Computed values

Compound & Case & Theory & Remark & Reaction barrier measured from the adsorbed reactant [eV] \\
\hline
surface reaction SiH$_4$_ads → SiH$_3$_ads + H_ads on Mo(110) with 10.7 × 10¹⁴ cm⁻² of preadsorbed F & simulation cell of 1.12 nm² in the surface plane & RPBE//rev-vdW-DF2 & the layer rearranges into a higher form than its reference, and a lower one may exist; an adsorbed state may be short-lived; it may split as it lands; the layer has a lower arrangement that the search missed; the top lies below the separated reactants or products & -0.07 \\
reaction Ru(dmbd)(CO)3* → Ru(dmbd)(CO)2* + CO* on Ru(0001) precovered with 7.5 O per nm² & 1.59 nm² cell, dmbd: 2,3-dimethylbutadiene & RPBE//rev-vdW-DF2 & an adsorbed state may be short-lived; the reactant is unbound in this method, so this means little & 0.12 \\